Calculated properties

MnPd2Al4 [R-3m] (spins ferromagnetic) was studied in DFT (PBEsol), where its density of states N(E) averaged over approximately EF ± 0.4 eV equals 0.544 states/eV per atom, its near-EF spin polarization equals -55.05 % and its maximum local spin moment equals 2.023 μ_B.

Within HSE06 hybrid DFT, Pt2NiZn [I4/mmm] (spins ferromagnetic) is found to have a density of states N(E) averaged over approximately EF ± 0.4 eV of 0.211 states/eV per atom, a near-EF spin polarization of -4.60 % and a maximum local spin moment of 1.329 μ_B.

TaAg6Al5 [Cmmm] was studied in SCAN+rVV10, where its density of states N(E) averaged over approximately EF ± 0.4 eV equals 0.361 states/eV per atom.

BiAsS [Pnma, orthorhombic] was studied in DFT (PBEsol), where its density of states N(E) averaged over approximately EF ± 0.4 eV equals 0.120 states/eV per atom.

Within r2SCAN meta-GGA, ordered Hf0.25Zr0.75P [P3m1, trigonal] is found to have a density of states N(E) averaged over approximately EF ± 0.4 eV of 0.297 states/eV per atom.

HfNbMo2S8 [P-6m2, hexagonal] was studied in rev-vdW-DF2, where its density of states N(E) averaged over approximately EF ± 0.4 eV equals 0.289 states/eV per atom.

Ni2Ge3Si [Aem2] was studied in DFT-LDA, where its density of states N(E) averaged over approximately EF ± 0.4 eV equals 0.355 states/eV per atom.

Within DFT-LDA, CrPt9Ag2 [P4/mmm, tetragonal] (spin polarization neglected) is found to have a density of states N(E) averaged over approximately EF ± 0.4 eV of 1.164 states/eV per atom.

Within DFT-LDA, Fe3In2Si4 [Cmcm] is found to have a density of states N(E) averaged over approximately EF ± 0.4 eV of 0.434 states/eV per atom.

Within r2SCAN meta-GGA, Nb7Ni6 mu phase (at 10 GPa) is found to have a density of states N(E) averaged over approximately EF ± 0.4 eV of 0.932 states/eV per atom.

Within HSE06+D3(BJ), TiNb3S4Se4 [P3m1, trigonal] (at 1.5 GPa) is found to have a density of states N(E) averaged over approximately EF ± 0.4 eV of 0.192 states/eV per atom, a near-EF spin polarization of -48.47 % and a maximum local spin moment of 0.556 μ_B.

Sn6GeC5 [P3m1, trigonal] was studied in r2SCAN meta-GGA, where its density of states N(E) averaged over approximately EF ± 0.4 eV equals 0.286 states/eV per atom.

IrGe4 [P3121] was studied in OFR2 (remark: doubtful: the average over energy may be far from the value at the Fermi level itself, and can even change the other way), where its density of states N(E) averaged over approximately EF ± 0.4 eV equals 0.230 states/eV per atom.

Au8Ag3 [C2/m, monoclinic] was studied in TM, where its density of states N(E) averaged over approximately EF ± 0.4 eV equals 0.273 states/eV per atom.

Hf3MnPd12 [P4/mmm] (+4.5% shear strain between [001] and [110]) was studied in rMS-RPBEl, where its density of states N(E) averaged over approximately EF ± 0.4 eV equals 0.397 states/eV per atom, its near-EF spin polarization equals 7.10 % and its maximum local spin moment equals 4.170 μ_B.

Within rVV10, Hf2TaMoS8 [P3m1, trigonal] is found to have a density of states N(E) averaged over approximately EF ± 0.4 eV of 0.381 states/eV per atom, a polycrystalline shear modulus in the Voigt-Reuss-Hill approximation of 29.04 GPa, a Young's modulus (Voigt–Reuss–Hill average) of 71.40 GPa, an elastic tensor component C11 of 143.1 GPa, an elastic tensor component C12 of 29.76 GPa and an elastic tensor component C13 of 13.34 GPa.